Simulation summary

| Formula | Case | Method | Remark | Passivation reaction energy (negative if exothermic) exchanging atoms with Ge and α-Ga (Fermi level at mid-gap of Al0.25Ga0.75N) [eV] |
|---|---|---|---|---|
| a Ga dangling bond (backed by three N) with Ge in place of the Ga near the interface of SiO2 on the polar faces of Al0.25Ga0.75N | 0.6 Å into the Al0.25Ga0.75N from interface 1, the metal face, (0001), of Al0.25Ga0.75N against SiO2 | HSE06 | one site in one model; includes a wider rearrangement of the stack; a hybrid's energy for a metal is a doubtful reference; not checked against measurements | 1.13 |